Calculated properties

We ran RPBE ΔSCF on r2SCAN+rVV10 geometries on a C atom (in CO; bonded to O, and to 3 Mo of the surface) of reacted tricarbonyl(2,3-dimethylbutadiene)ruthenium (split into C8H10O2Ru (on Mo and O) and CO (on Mo)) on (110) surface of molybdenum with a 2×1 superstructure of oxygen in threefold hollows at half-monolayer coverage (adsorption density 0.89 nm⁻²) (remark: its lab check passed, but had no case like this; other products may be lower) and found that its binding energy Eb of the carbon 1s level with respect to the Fermi energy after calibration to one experimental line is 285.20 eV. We ran HSE06 ΔSCF on r2SCAN+rVV10 geometries on a C atom (in a molecule with no bond to the surface; bonded to 3 H and C; one of 4 alike) of intact adsorbed Si(OEt)4 on α-cristobalite SiO2(101) slab with single (Q3) silanols at a coverage of 4.9 nm⁻² (adsorption density 0.61 nm⁻²) (remark: its lab check passed, but had no case like this) and found that its EB(C 1s) (adsorbate-free surface E_vac = 0, calibrated to one experimental line) is 290.66 eV.